Computed values

Al2 F3 H3 (P1); DD-r²SCANH; offset of the lowest direct gap above the band gap computed with DD-r²SCANH 0.00 eV
Ag2IBr (I-42d); DD-r²SCANH with spin-orbit coupling; offset of the lowest direct gap above the band gap computed with DD-r²SCANH 0.00 eV